compound & space group & case & method & remark & result \\
\hline
gaseous SnEtCl3⁻ & - & doublet, anion of: trichloro(ethyl)tin & ωB97X-D3(BJ) & - & Sn Hirshfeld charge 0.34 e; total Hirshfeld charge of the C₂H₅ ligand -0.22 e; net charge on each Cl atom from Hirshfeld population analysis -0.37 e; Hirshfeld N_α − N_β for the Sn atom 0.47; ethyl ligand spin population from Hirshfeld analysis 0.08; Hirshfeld spin population ρ_spin of each Cl 0.15 \\
pristine Cu(111) & - & tetrakis(dimethylamido)hafnium adsorbed on a full inhibitor layer of methanesulfonic acid (bound by MeSO3H → CH3SO3* + ½ H2; 5.4 per nm²), 1.48 nm² periodic slab, gas held at 10 Pa & transition-state theory on rev-vdW-DF2//r²SCAN+rVV10 & not checked against measurements; the reference layer relaxed to a lower form; with estimated vibrations & log10 of the equilibrium fractional coverage of the molecular (non-dissociated) precursor state at 250 °C, ignoring its reactions -10.9 \\
B2 adsorbed on the Rh (111) facet & - & - & rev-vdW-DF2 & - & total net Bader charge summed over the adsorbate atoms 0.35 e; work function shift on adsorption at 1 adsorbate per 1.01 nm² 0.05 eV; highest harmonic wavenumber of the adsorbate 837 cm⁻¹ \\
reaction between adsorbed Al(CH3CH(CH2)CH3)2 and adsorbed TaBr5 yielding Al(CH3CH(CH2)CH3)2Br and TaBr4 adsorbates on aluminum-terminated Al3Ta(110) & - & - & r²SCAN+rVV10//rev-vdW-DF2 & the same calculation in rev-vdW-DF2 missed its lab check; a lower minimum lies just before the saddle & E_act vs. separately adsorbed reactants 0.05 eV \\
aqueous Zr(OH)3-OZr(OH)3 + F⁻ reaction (Zr–O cleavage, ZrO2 cluster model) & - & extra explicit waters: 3, etchant: 1 M, path: new group binds to the metal first & r²SCAN-D4/SMD//B3LYP-D4 & this method missed its lab check; the change with temperature is unreliable; the metal has fewer neighbors than in many solids, so may react far more easily than its film; the metal may hold too few waters; ωB97M-V's barriers on metals are below measured ones; forms with a further bridge, which can be much lower, were left out & log₁₀(k_TST/s⁻¹) per bond (80 °C, [etchant] = 1 M) 5.3 \\
isolated system of one neutral calcium atom and one neutral indium atom & - & minimum-energy electronic state among those found & scalar-relativistic r²SCAN & - & energy of the highest occupied orbital at an internuclear distance of 1.2 Å -2.51 eV; energy of the highest occupied orbital at an internuclear distance of 1.3 Å -3.01 eV; energy of the highest occupied orbital at an internuclear distance of 1.4 Å -2.88 eV; energy of the highest occupied orbital at an internuclear distance of 1.5 Å -3.53 eV; energy of the highest occupied orbital at an internuclear distance of 1.6 Å -3.53 eV; energy of the highest occupied orbital at an internuclear distance of 1.8 Å -3.54 eV \\
(2×1)-reconstructed Ge(100) surface with each dimer atom capped by a single H & - & etch step (*Ge)2(*GeH)GeF + HCl(g) → (*Ge)2GeClF + *GeH2 (HCl breaking the Ge-Ge dimer bond), simulation box with 1.28 nm² in-plane area & r²SCAN+rVV10 & its k-points omit Γ, so the gap may be too wide & calculated electronic gap of the starting thin slab model, counting surface states 1.39 eV; calculated electronic band gap of the thin slab in the transition structure, with surface states included 1.07 eV; calculated electronic gap of the thin slab model with surface-bound products, counting surface states 1.47 eV \\
TaCl5 adsorbed on bare Si(100), with buckled dimers (p(2×2)) & - & coverage 0.85 per nm², reacted: split into TaCl4 (on Si) and Cl (on Si), 1 Ta-Cl bond opened & ωB97M-V//r²SCAN+rVV10 & the same calculation in r2SCAN+rVV10 missed its lab check; other products may be lower & reactive adsorption energy from the gas (negative if exothermic) -2.64 eV \\
In-Ga-O in the amorphous phase (In:Ga at. ratio 3:1) & - & O atom (bonded to 4 In at 2.12 to 2.44 Å), quenched sample no. 4, free of defects & HSE06 on r²SCAN geometries & such values missed their lab check; a learned potential made the glass & nuclear quadrupole coupling constant C_Q of ¹⁷O -2.04 MHz \\
cubic vanadium metal & Im-3m & H hopping between interstitial positions, tunneling neglected, 1 bar H2, assuming a dilute solution and no compound formation & RPBE + harmonic transition-state theory on rescaled r²SCAN geometries and vibrations & the same calculation in r2SCAN missed its lab check on activation energies; run without spin, though r2SCAN would give the crystal moments; rough, as the barrier is comparable to kT & base-10 logarithm of the permeability in atoms per meter per second at 800 °C 19.7 \\
hexagonal Zr5Sn3N & P6_3/mcm & DFT-r2SCAN optimised crystal structure & PBEsol + Boltzmann transport with a constant relaxation time & the same calculation in r2SCAN missed its lab check on Hall coefficients for a constant mean free path & ordinary low-field Hall coefficient R_H for B ∥ a at 295 K (negative for electrons) 1.30 ×10⁻¹⁰ m³/C; 295 K low-field ordinary Hall coefficient (B along c, electrons negative, holes positive) 0.165 ×10⁻¹⁰ m³/C; orientation-averaged normal Hall coefficient at 295 K (low field, negative for n-type conduction) 0.925 ×10⁻¹⁰ m³/C \\
B33 TiNi & Cmcm & r2SCAN structure, axes a < c < b & PBEsol + Boltzmann transport with a constant relaxation time & the same calculation in r2SCAN missed its lab check on Hall coefficients for a constant mean free path & ordinary low-field Hall coefficient R_H for B ∥ a at 295 K (negative for electrons) -7.21 ×10⁻¹⁰ m³/C; 295 K ordinary Hall coeff. (low field, B along b, − for electrons, + for holes) 3.49 ×10⁻¹⁰ m³/C; 295 K low-field ordinary Hall coefficient (B along c, electrons negative, holes positive) -4.75 ×10⁻¹⁰ m³/C; orientation-averaged normal Hall coefficient at 295 K (low field, negative for n-type conduction) -2.82 ×10⁻¹⁰ m³/C \\
underdense amorphous InGaZnO4 of density 5.53 g/cm³ & - & O atom (bonded to 2 In and 1 Zn; 3.09 Å from the defect) at an O vacancy (charge +2; the missing O was bonded to 3 In and 1 Zn; nearest metals In at 2.2 Å, In at 2.4 Å, In at 2.8 Å, In at 3.3 Å and Zn at 3.5 Å) & r2SCAN & not checked against measurements; a learned potential made the glass; includes a lasting rearrangement of the glass; without the cell's charged background, about 0.2 eV higher per unit of positive charge; with the core hole its sign may differ & initial-state ΔBE(O 1s) vs. the O mean in the defect-free film -0.02 eV; change in the atom's initial-state O 1s binding energy on introducing the defect 0.17 eV \\
one Nb atom on free-standing pristine monolayer 1H-WS2 & - & where it lands & r²SCAN+rVV10 & - & atoms-in-molecules (AIM) charge on Nb 0.99 e; local magnetic moment on the Nb atom from Hirshfeld partitioning 2.89 μB; total magnetic moment 5 μB; closest Nb–S distance 2.40 Å; closest Nb–W distance 2.99 Å \\
3C-SiC & F-43m & B on Si's site, in its lowest form at each charge & HSE06 & not checked against measurements & trace of the relaxation volume tensor for q = -1, E_F at the VBM -6.2 Å^3; charge-state -1 relaxation volume, Fermi level pinned to the conduction band edge -5.8 Å^3; rate of change of the formation energy with equibiaxial tensile strain in (001), charge -1, Fermi level at the top of the valence band 119 meV/%; dE^f/dε under [110] uniaxial tension, charge state -1, E_F = E_V 63 meV/% \\
gas-phase dissociative ionization e⁻ + SnMe2I → SnMe2⁺ + I + 2 e⁻ & - & - & PBE0-D3(BJ)//ωB97X-D3(BJ) & not checked against measurements & minimum energy thermochemically required for the reaction at 0 K 9.54 eV \\